Compound  Symmetry  Case  measured  Method  Result
MgZnO2  P-4m2  -  -  DFT (PBEsol)  lowest zone-centre optic mode frequency (negative when imaginary) 181.2 1/cm; one-third of the trace of the high-frequency dielectric tensor 3.798; orientationally averaged refractive index in the long-wavelength limit 1.949
type-VIII clathrate Si  -  +3.6% uniaxial strain along [001], other dimensions held  unstrained Si (Fd-3m): electronic permittivity 11.7 (from n squared)  DFT (PBE)  lowest zone-centre optic mode frequency (negative when imaginary) 121.1 1/cm; one-third of the trace of the high-frequency dielectric tensor 12.22
ScAlO₃  R3c, #161  -  -  rigid-ion Morse (force field)  lowest zone-centre optic mode frequency (negative when imaginary) 216.1 1/cm
K₂ClBr  P4/mmm, #123  -  -  PBE+D3  lowest zone-centre optic mode frequency (negative when imaginary) 48.51 1/cm; one-third of the trace of the high-frequency dielectric tensor 2.391; orientationally averaged refractive index in the long-wavelength limit 1.546; birefringence Δn (n_e − n_o) 0.000
ScCu2  P6/mmm  at 3 GPa  -  DFT (PBEsol)  lowest zone-centre optic mode frequency (negative when imaginary) 107.6 1/cm
ScInN2  R-3m  +1.5% biaxial strain in the (0001) plane  -  PET-OMat-S+D3(BJ) (machine-learned potential)  lowest zone-centre optic mode frequency (negative when imaginary) 141.2 1/cm
B2 RuAl  Pm3̄m, #221  +1% biaxial strain in the (111) plane, other dimensions held  -  DFT (PBE)  lowest zone-centre optic mode frequency (negative when imaginary) 293.5 1/cm
CuAl₃  P4/mmm, #123  -  -  r2SCAN meta-GGA  lowest zone-centre optic mode frequency (negative when imaginary) 113.3 1/cm
TaSbO₅  Pmmm, #47  -  -  MACE-MPA-0+D3(BJ) (machine-learned potential)  lowest zone-centre optic mode frequency (negative when imaginary) -65.11 1/cm
Ni₉Al₂Ge  P4/mmm, #123  -  -  SevenNet-l3i5 (machine-learned potential)  lowest zone-centre optic mode frequency (negative when imaginary) 97.25 1/cm
Co₆Ag  P3̄m1, #164  -  -  PET-OMat-S (machine-learned potential)  lowest zone-centre optic mode frequency (negative when imaginary) 25.85 1/cm
AlAgTe₂  P4̄2₁m, #113  -  -  DFT-LDA  lowest zone-centre optic mode frequency (negative when imaginary) -97.85 1/cm
CdPbO₂  P4mm, #99  -  -  r²SCAN+rVV10  lowest zone-centre optic mode frequency (negative when imaginary) 111.5 1/cm
tetragonal WSi₂  I4/mmm, #139  -  -  DFT (PBE)  lowest zone-centre optic mode frequency (negative when imaginary) 251.8 1/cm
W2SSe3  Pmn21  -1.5% biaxial strain in the (001) plane  -  PBE+D3(BJ)  lowest zone-centre optic mode frequency (negative when imaginary) 27.50 1/cm
WO₃  Pm3̄m, #221  -1% uniaxial strain along [110]  -  MACE-MPA-0 (machine-learned potential)  lowest zone-centre optic mode frequency (negative when imaginary) -107.6 1/cm
HfTi₂N₃  I4/mmm, #139  -  -  PET-MAD-S 1.6 (machine-learned potential)  lowest zone-centre optic mode frequency (negative when imaginary) 131.4 1/cm
Bi₄S₃Te₃  R3m, #160  -  -  MACE-MPA-0+D3(BJ) (machine-learned potential)  lowest zone-centre optic mode frequency (negative when imaginary) 20.45 1/cm
MoPt  P6̄m2, #187  -2% biaxial strain in the (0001) plane  -  MEAM (force field)  lowest zone-centre optic mode frequency (negative when imaginary) 85.80 1/cm
hexagonal La₂O₃  -  -3% biaxial strain in the (0001) plane, other dimensions held  unstrained La2O3 (P-3m1): electronic permittivity 4 (refractive index squared)  DFT (PBEsol)  lowest zone-centre optic mode frequency (negative when imaginary) 111.3 1/cm; one-third of the trace of the high-frequency dielectric tensor 4.928
MnFe₆Co  P4/mmm, #123  -  -  PET-OMat-S (machine-learned potential)  lowest zone-centre optic mode frequency (negative when imaginary) 169.2 1/cm
SiGe  P3m1, #156  at 1 GPa  -  DFT (PBEsol)  lowest zone-centre optic mode frequency (negative when imaginary) 61.49 1/cm
WS₂  P6₃/mmc, #194  -  -  PET-OMat-S+D3(BJ) (machine-learned potential)  lowest zone-centre optic mode frequency (negative when imaginary) 22.89 1/cm
Mg4HfN4  P-43m  -  -  PET-OMAD-S (machine-learned potential)  lowest zone-centre optic mode frequency (negative when imaginary) 196.1 1/cm